Simulation summary

RPBE run on Ir in Fm-3m, jump of one solute Rh atom into a neighboring Ir vacancy, 2.72 Å jump with fractional vector 0, 0.5, 0.5 (remark: not checked against measurements) finished: migration barrier = 2.04 eV